Simulation summary

Crystal & Symmetry & Theory & Remark & Result \\
\hline
CaLaBiTe & R3m & PET-OMAD-S (machine-learned potential) & without LO-TO splitting & highest phonon wavenumber at q = 0 (without LO–TO splitting) 156 cm-1 \\
BaSbO$_2$Cl & Cmcm & PBEsol & - & max. Γ phonon freq. (computed cell) 576.7 cm-1 \\
LiNCO & Cmcm & G0W0+BSE & - & ground-state direct-exciton binding energy 3.054 eV; lowest bright exciton energy 6.709 eV; n at 589 nm including e–h interaction 1.694 \\
Cr$_2$O & P$\bar{3}$m1 & HISS & not the ground state; doubtful & frequency of the lowest Γ-point optical mode (negative values denote imaginary frequencies) 100.0 cm-1 \\